DFT results

r2SCAN+U with the gap of HSE06, with independent particles gives rhombohedral Ni$_4$O$_8$Sr [R$\bar{3}$m] a film's extinction coefficient k at 248 nm of 1.62 and a film's refractive index n at 248 nm of 2.00.
r2SCAN+rVV10, with independent particles gives orthorhombic BaPbRh [Pnma] a film's extinction coefficient k at 248 nm of 1.99 and a film's refractive index n at 248 nm of 1.52.
r2SCAN with the gap of HSE06, with independent particles predicts that rhombohedral manganese orthotellurate [R$\bar{3}$] has a film's extinction coefficient k at 248 nm of 0.19 and a film's refractive index n at 248 nm of 2.20.
r2SCAN+U with the gap of HSE06, with independent particles gives trigonal FeKMo$_2$O$_8$ [P$\bar{3}$m1] a film's extinction coefficient k at 248 nm of 0.51 and a film's refractive index n at 248 nm of 2.15.
r2SCAN with the gap of HSE06, with independent particles predicts that monoclinic MnO$_8$Ta$_2$Zn$_2$ [C2/c] has a film's extinction coefficient k at 248 nm of 0.37 and a film's refractive index n at 248 nm of 2.24.
r2SCAN, with independent particles gives hexagonal AlHf$_4$N$_3$ [P6$_3$/mmc] a film's extinction coefficient k at 248 nm of 1.25 and a film's refractive index n at 248 nm of 1.94.
r2SCAN, with independent particles predicts that cubic Ba$_3$Bi$_5$O$_{12}$ [Ia$\bar{3}$d] has a film's extinction coefficient k at 248 nm of 0.60 and a film's refractive index n at 248 nm of 2.18.
r2SCAN+U with the gap of HSE06, with independent particles predicts that hexagonal Ba$_3$Fe$_2$O$_9$Te [P6$_3$mc] has a film's extinction coefficient k at 248 nm of 0.76 and a film's refractive index n at 248 nm of 2.46.
r2SCAN, with independent particles predicts that tetragonal AsHfSi [P4/nmm] has a film's extinction coefficient k at 248 nm of 2.64 and a film's refractive index n at 248 nm of 2.82.
r2SCAN, with independent particles gives face-centered cubic iridium a film's extinction coefficient k at 248 nm of 3.42 and a film's refractive index n at 248 nm of 1.07.
r2SCAN, with independent particles predicts that Lu2PdSi3 [Pmm2] has a film's extinction coefficient k at 248 nm of 2.40 and a film's refractive index n at 248 nm of 1.95.
r2SCAN, with independent particles predicts that PbO2 [Pnma] has a film's extinction coefficient k at 248 nm of 0.73 and a film's refractive index n at 248 nm of 2.12.
r2SCAN+rVV10, with independent particles predicts that orthorhombic GeScTe$_4$ [Cmc2$_1$] has a film's extinction coefficient k at 248 nm of 2.50 and a film's refractive index n at 248 nm of 1.97.
r2SCAN with the gap of HSE06, with independent particles predicts that rhombohedral F$_6$IrNi [R$\bar{3}$] has a film's extinction coefficient k at 248 nm of 0.20 and a film's refractive index n at 248 nm of 1.87.
r2SCAN with the gap of HSE06, with independent particles gives monoclinic Ba$_2$GaGeN [P2$_1$/m] a film's extinction coefficient k at 248 nm of 1.69 and a film's refractive index n at 248 nm of 2.10.
r2SCAN, with independent particles predicts that cubic V$_3$Zn [Pm$\bar{3}$n] has a film's extinction coefficient k at 248 nm of 2.89 and a film's refractive index n at 248 nm of 1.49.
r2SCAN, with independent particles gives rhombohedral F$_6$Li$_3$Zn [R3] a film's extinction coefficient k at 248 nm of 0.01 and a film's refractive index n at 248 nm of 1.24.
r2SCAN, with independent particles gives α-O$_4$Sr$_2$V a film's extinction coefficient k at 248 nm of 0.73 and a film's refractive index n at 248 nm of 2.10.
r2SCAN+D4, with independent particles gives rhombohedral S$_3$Sb$_8$ [R$\bar{3}$m] a film's extinction coefficient k at 248 nm of 2.67 and a film's refractive index n at 248 nm of 1.20.
r2SCAN, with independent particles predicts that orthorhombic AuLa$_2$ [Pnma] has a film's extinction coefficient k at 248 nm of 1.63 and a film's refractive index n at 248 nm of 1.65.
r2SCAN with the gap of HSE06, with independent particles gives cubic Lu$_2$O$_7$Ru$_2$ [Fd$\bar{3}$m] a film's extinction coefficient k at 248 nm of 1.11 and a film's refractive index n at 248 nm of 2.48.
r2SCAN, with independent particles predicts that Ni5Os2 [C2/c] has a film's extinction coefficient k at 248 nm of 2.67 and a film's refractive index n at 248 nm of 1.15.
r2SCAN, with independent particles predicts that tetragonal Hf$_2$NbSi$_2$ [P4/mbm] has a film's extinction coefficient k at 248 nm of 2.25 and a film's refractive index n at 248 nm of 2.43.
r2SCAN+U with the gap of HSE06, with independent particles predicts that tetragonal FeO$_7$Sr$_3$W [I4mm] has a film's extinction coefficient k at 248 nm of 0.99 and a film's refractive index n at 248 nm of 2.29.